Computed values

Crystal, Space group, Case, Functional, P-wave velocity V_P [km/s]
Li2CdCl4, "P4122, No. 91", "temperature: 600, bands: hse06, carriers: electrons, doping: 19", derived from strained cells' stresses (r²SCAN), 4.0
ordered Li3Sn0.5Ge0.5Sb3Te7, "R3, No. 146", "temperature: 600, bands: hse06, carriers: electrons, doping: 19", derived from strained cells' stresses (r²SCAN), 3.0